Ni1 Si2 Zr1 (Cmcm), (001) surface, 13.4 Å film | HISS | work function Φ 4.5 eV
Pd1 Ta2 (Fmmm), neutral Ta_Pd center, 27-atom cell, Ta-rich | r2SCAN meta-GGA | E_form 1.0 eV
Sr4CaS5 (I4/mmm), (100) surface, 8.4 Å film | r2SCAN+rVV10 | electron affinity 1.7 eV
BaCrS2 (P4/nmm), (100) surface, 4.5 Å film | HSE06 hybrid DFT (remark: doubtful) | electron affinity 2.8 eV
Ag2 Au1 S4 V1 (I-42m), (100) surface, 11.1 Å film | HSE06 hybrid DFT | IP 6.5 eV
Nb1 O4 Zr1 (I4_1md), (110) surface, 7.2 Å film | DFT (PBEsol) | computed electronic band gap 0.0 eV
CuCoGaO4 (Imma), Ni substituting for Co, 1 in 4 | r2SCAN+rVV10 (remark: not the ground state) | energy of substitution 0.7 eV
Gd2O3, (11-20) film, about 7 Å thick, with La for the outermost Gd | HISS | net magnetization 1.4 μ_B/atom
ordered NbAs0.375P0.625 (Cmm2), neutral P_As center (site 1 of 2), 32-atom cell | r2SCAN+D3(BJ) | electronic density of states near the Fermi level (within about 0.4 eV) 0.242 states/eV per atom
Ni2 Sb1 Sn1 (Pmmn), (001) surface, 13.5 Å film | r2SCAN meta-GGA | specific surface energy 1.2 J/m^2
Ge2 O10 Sb3 (C2/m) | r2SCAN meta-GGA | atomic volume 12 Å³/atom
ordered Ge2.5Si1.5C3 (Cm), Al_Si center (site 3 of 3), 1 in 9 | r2SCAN meta-GGA | a 5.589 Å | length of lattice vector b 3.227 Å | c lattice constant 19.94 Å | ⟨d⟩ from the doped site to its 3 NNs 2.055 Å | per-atom volume change ΔV/V0 0.910 %
Cu1 In4 Y5 (P4/mmm) | vdW-DF2 | electronic density of states near the Fermi level (within about 0.2 eV) 0.760 states/eV per atom
As2 S1 Sc3, (10-10)-cut slab, about 10 Å thick ({211} on the underlying cubic axes) | DFT-LDA | electronic density of states near the Fermi level (within about 0.2 eV) 0.770 states/eV per atom
Ge1 Mn4 S8 (F-43m) | DFT-LDA | net magnetization 1.1 μ_B/atom
Co1 Ga1 Mo1 (I4mm) | HISS | electronic density of states near the Fermi level (within about 0.4 eV) 0.399 states/eV per atom | spin polarization P close to the Fermi level -42.68 % | maximum site-projected spin moment 1.735 Bohr magnetons
Cu1 Mo1 Ni1 (P-6m2), (11-20) surface, 4.1 Å film | HSE06 hybrid DFT (remark: doubtful: it includes the strain energy of another functional's geometry) | specific surface energy 2.3 J/m^2
Li1 Na2 S4 Ta1 (P-42m), Zr_Ta center, 1 in 4 | HSE06 hybrid DFT | computed largest gap near EF 3.629 eV | M_tot per cell 1 Bohr magnetons | maximum site-projected spin moment 0.158 Bohr magnetons
Hf3Ti2W (Cmmm) | HSE06 hybrid DFT | atomic volume 20 Å³/atom
La2 Rh4 Sb3 Y1 (P-4m2), neutral O_i center, 30-atom cell | SG4 | electronic density of states near the Fermi level (within about 0.4 eV) 0.667 states/eV per atom
Mg2PdSn2 (I41/amd) | r2SCAN meta-GGA | atomic volume 21 Å³/atom
Cd2 S1 Te3 Zn2 (Cm) | r2SCAN meta-GGA | a 7.514 Å | length of lattice vector b 4.344 Å | c lattice constant 14.44 Å | ρ 5.429 g cm⁻³ | mean nearest-neighbour distance 2.638 Å | average nearest-neighbor distance around Zn (CN = 4) 2.619 Å
Ag1 C1 N1 O1 (R-3), Ga_Ag center, 1 in 6 | HSE06 hybrid DFT | energy of substitution 0.2 eV
CaZn2Si2 (I4/mmm), (100) surface, 4.2 Å film | vdW-DF3-opt2 | work function Φ 3.8 eV
Pd8 Sc1 (C2/m) | HSE06 hybrid DFT | computed electronic band gap 0.0 eV
Au2 Cu2 Sn1 (I4mm), Pt_Au center (10-fold site), 1 in 10 | HSE12 | electronic density of states near the Fermi level (within about 0.4 eV) 0.237 states/eV per atom
Pt5 Rh2 (C2/m), (001) surface, 6.1 Å film | r2SCAN meta-GGA | specific surface energy 2.2 J/m^2
Hf2 Mo1 Pd1 (Fm-3m) | PET-MAD-S 1.6 (machine-learned potential) | speed of sound (longitudinal, polycrystalline) 4.535 km s⁻¹ | vt (polycrystal) 2.573 km s⁻¹ | Debye temperature from elastic wave velocities 325.7 K
ZrSnPtS6 (Cm), sheet, 1 layer | HSE03 | conduction-band effective mass 0.85 m0
HfPdIn (P31m), Pb substituting for In, 1 in 9 | HSE06 hybrid DFT | energy of substitution 0.8 eV
Al1 Li5 S4 (P2_1/m), Ge_Al center, 1 in 4 | PBEsol+D3(BJ) | M_tot per cell 1 Bohr magnetons | maximum site-projected spin moment 0.154 Bohr magnetons
Bi1 Ga3 (P4mm), Sb_Bi center, 1 in 8 | DFT (PBEsol) | electronic density of states near the Fermi level (within about 0.4 eV) 0.449 states/eV per atom